When the gas-phase ion-pair formation e⁻ + NbO(OMe)2 → NbO(OMe)⁺ + OCH3⁻ + e⁻ is calculated with CCSD(T)//ωB97X-D3(BJ) (remark: not checked against measurements; some of this molecule's thresholds have a large triples correction), the minimum energy thermochemically required for the reaction at 0 K is 10.37 eV.
We ran r2SCAN-D4//ωB97X-D3(BJ) on gas-phase negative ion formation via e⁻ + GeF2Cl2 → GeF2Cl + Cl⁻ (remark: not checked against measurements) and found that its minimum energy thermochemically required for the reaction at 0 K is 0.28 eV.
When the gas-phase dissociative ionization e⁻ + Mo(CO)(CNMe) → Mo(CNMe)⁺ + CO + 2 e⁻ (CNMe: methyl isocyanide) is calculated with CCSD(T)//ωB97X-D3(BJ) (remark: not checked against measurements; a large triples correction; a ground state's spin is unsure), the minimum energy thermochemically required for the reaction at 0 K is 6.80 eV.
We ran CCSD(T)//ωB97X-D3(BJ) on the gas-phase dissociative electron attachment e⁻ + BHEt → BH + C2H5⁻ (remark: not checked against measurements) and found that its minimum energy thermochemically required for the reaction at 0 K is 3.52 eV.
When gas-phase negative ion formation via e⁻ + AsHBr → AsBr⁻ + H is calculated with r2SCAN-D4//ωB97X-D3(BJ) (remark: not checked against measurements), the minimum energy thermochemically required for the reaction at 0 K is 1.42 eV.
We ran B2GP-PLYP-D3(BJ)//ωB97X-D3(BJ) on the formation of the HfCl⁺/H⁻ ion pair in electron collisions with free HfHCl molecules (remark: not checked against measurements) and found that its minimum energy thermochemically required for the reaction at 0 K is 9.24 eV.
We ran ωB97M-V//ωB97X-D3(BJ) on the gas-phase dissociative electron attachment e⁻ + PdMe → Pd⁻ + CH3 (remark: not checked against measurements) and found that its minimum energy thermochemically required for the reaction at 0 K is 1.46 eV.
We ran CCSD(T)//ωB97X-D3(BJ) on the reaction FeH2(CO)(g) + e⁻ → FeH2⁻(g) + CO(g) (remark: not checked against measurements; a ground state's spin is unsure) and found that its minimum energy thermochemically required for the reaction at 0 K is -0.48 eV.
When the FeOBr⁺ + Br + 2e⁻ channel in electron ionization of gaseous FeOBr2 is calculated with r2SCAN-D4//ωB97X-D3(BJ) (remark: not checked against measurements), the minimum energy thermochemically required for the reaction at 0 K is 12.05 eV.
We ran CCSD(T)//ωB97X-D3(BJ) on electron ionization of gaseous Si(CF3)2 with neutral loss of Si(CF3) to leave CF3⁺ and 2 free electrons (remark: not checked against measurements) and found that its minimum energy thermochemically required for the reaction at 0 K is 12.01 eV.
We ran CCSD(T)//ωB97X-D3(BJ) on gas-phase negative ion formation via e⁻ + AlHBr2 → AlBr2⁻ + H (remark: not checked against measurements) and found that its minimum energy thermochemically required for the reaction at 0 K is 1.02 eV.
We ran B2GP-PLYP-D3(BJ)//ωB97X-D3(BJ) on the gas-phase dissociative ionization e⁻ + RhF(CO)3 → RhF(CO)2⁺ + CO + 2 e⁻ (remark: not checked against measurements) and found that its minimum energy thermochemically required for the reaction at 0 K is 11.03 eV.